At the rVV10 level, CsCoS2 in Immm, #71 (uniaxially strained by -3.6% along [001]) shows an electronic DOS in a window of about ±0.2 eV centered on the Fermi energy of 0.820 states/eV per atom, a spin polarization ratio near the Fermi energy of -38.00 % and a highest spin moment of any atom of 0.611 μB.